trigonal Ca2MgO3 in P-3m1, interstitial H atom (H(i)) by DD-RSH-CAM -> (+/−) transition level above the valence band 5.20 eV, (+/−) transition level below the conduction band 2.34 eV
orthorhombic ZnSO4 (zinc sulfate) in Pnma, O self-interstitial (O(i)) by DD-RSH-CAM (remark: By its imaginary polar vibration the perfect crystal would distort at 0 K, and these numbers are for the undistorted form) -> (2+/+) double donor level above the valence band 2.50 eV, (2+/+) double donor level below the conduction band 6.39 eV, (+/0) donor level above the valence band 2.66 eV, (+/0) donor level below the conduction band 6.23 eV, (0/2−) transition level above the valence band 5.41 eV, (0/2−) transition level below the conduction band 3.49 eV
orthorhombic ScTaO4 (scandium tantalate) in Pnc2, F incorporated on the O sublattice (F(O)), 4c site (0.19, 0.21, 0.29) by r2SCAN with HSE06 band edges (remark: further charges may be stable) -> (+/0) donor level above the valence band 4.69 eV, (+/0) donor level below the conduction band 0.55 eV
monoclinic Zn3TeSe2 in Cc, Se self-interstitial (Se(i)) by HSE06 (remark: further charges may be stable) -> (2+/0) transition level above the valence band 0.31 eV, (2+/0) transition level below the conduction band 1.96 eV
monoclinic YSc3O6 in P21/m, Zr incorporated on the Y sublattice (Zr(Y)) by HSE06 (remark: further charges may be stable) -> (+/0) donor level above the valence band 3.96 eV, (+/0) donor level below the conduction band 0.31 eV
rhombohedral silver bismuth selenide in R-3m, missing Bi atom (V(Bi)) by r2SCAN with HSE06 band edges (remark: further charges may be stable) -> (+/3−) transition level above the valence band 0.06 eV, (+/3−) transition level below the conduction band 0.67 eV
orthorhombic Cu2CdSiTe2Se2 in Fmm2, N incorporated on the Te sublattice (N(Te)) by DD-RSH-CAM -> (0/−) acceptor level above the valence band 0.04 eV, (0/−) acceptor level below the conduction band 1.41 eV
cubic Zn4P6ON12 in I-43m, Zn on the N site (Zn(N)) by HSE06 (remark: further charges may be stable) -> (3+/+) transition level above the valence band 2.28 eV, (3+/+) transition level below the conduction band 2.36 eV, (+/−) transition level above the valence band 2.97 eV, (+/−) transition level below the conduction band 1.67 eV, (−/3−) transition level above the valence band 4.55 eV, (−/3−) transition level below the conduction band 0.08 eV
Ge (germanium), Ge self-interstitial (Ge(i)) by r2SCAN with HSE06 band edges -> (2+/0) transition level above the valence band 0.25 eV, (2+/0) transition level below the conduction band 0.52 eV
γ-Ba4Ta2O9 in P63/m, W incorporated on the Ta sublattice (W(Ta)) by DD-RSH-CAM -> (+/0) donor level above the valence band 5.06 eV, (+/0) donor level below the conduction band 2.07 eV, (0/−) acceptor level above the valence band 5.87 eV, (0/−) acceptor level below the conduction band 1.26 eV
orthorhombic ordered W0.5Mo0.5O3 in Amm2, O self-interstitial (O(i)) by r2SCAN with HSE06 band edges -> (4+/3+) transition level above the valence band 0.26 eV, (4+/3+) transition level below the conduction band 2.46 eV, (+/0) donor level above the valence band 1.32 eV, (+/0) donor level below the conduction band 1.40 eV, (0/2−) transition level above the valence band 2.01 eV, (0/2−) transition level below the conduction band 0.72 eV
triclinic ordered GeSe0.75S0.25 in P-1, interstitial H atom (H(i)) by HSE06 -> (+/−) transition level above the valence band 0.86 eV, (+/−) transition level below the conduction band 0.60 eV
orthorhombic copper zinc silicon sulfide, missing Cu atom (V(Cu)) by r2SCAN with HSE06 band edges -> (0/−) acceptor level above the valence band 0.16 eV, (0/−) acceptor level below the conduction band 2.51 eV
β-Ga2O3 in C2/m, Si on Ga's site next to a vacancy of O by PBE0 (remark: Si_Ga–v_O(+3) has rearranged away from the named sites) -> (3+/+) transition level above the valence band 3.41 eV
NaBS2 in R-3c, Be on B's site by r2SCAN with HSE06 band edges -> (0/−) acceptor level above the valence band 0.90 eV, (0/−) acceptor level below the conduction band 2.59 eV
monoclinic Rb2Na3ReO6 in C2/m, interstitial H atom (H(i)) by r2SCAN with HSE06 band edges (remark: further charges may be stable) -> (+/0) donor level above the valence band 2.14 eV, (+/0) donor level below the conduction band 1.40 eV
half-Heusler LiAlGe, missing Li atom (V(Li)) by HSE06 -> (0/−) acceptor level above the valence band 0.02 eV, (0/−) acceptor level below the conduction band 0.40 eV
tetragonal In2TeSe4 in I4/m, Sb incorporated on the Te sublattice (Sb(Te)) by HSE06 -> (+/0) donor level above the valence band 1.14 eV, (+/0) donor level below the conduction band 0.92 eV, (0/−) acceptor level above the valence band 1.78 eV, (0/−) acceptor level below the conduction band 0.27 eV
C6H6AgNO3S in P21/c, F on O's site, site 4e at 0.11 0.5 0.76 by DD-RSH-CAM -> (+/−) transition level above the valence band 2.83 eV, (+/−) transition level below the conduction band 3.04 eV
BaYCuSe3 in Cmcm, Mg on Cu's site by HSE06 (remark: further charges may be stable) -> (+/0) donor level above the valence band 1.74 eV, (+/0) donor level below the conduction band 0.04 eV
rhombohedral LaSb5O12 in R-3m, Cl incorporated on the O sublattice (Cl(O)), Wyckoff position 18h (0.13, 0.87, 0.72) by HSE06 -> (+/−) transition level above the valence band 3.50 eV, (+/−) transition level below the conduction band 1.20 eV
orthorhombic CsHoZnTe3 in Cmcm, N incorporated on the Te sublattice (N(Te)), on the 8f position with (x, y, z) = (0, 0.38, 0.56) by r2SCAN+rVV10 with HSE06 band edges (remark: further charges may be stable; 4f levels left out) -> (+/−) transition level above the valence band 0.13 eV, (+/−) transition level below the conduction band 1.94 eV
BeZnGe2As4 in I-42m, Sm on Zn's site by HSE06 (remark: 4f levels left out) -> (+/0) donor level above the valence band 0.45 eV, (+/0) donor level below the conduction band 0.01 eV
orthorhombic Ca3SiO in Pnma, N incorporated on the Si sublattice (N(Si)) by DD-RSH-CAM -> (+/0) donor level above the valence band 0.33 eV, (+/0) donor level below the conduction band 0.20 eV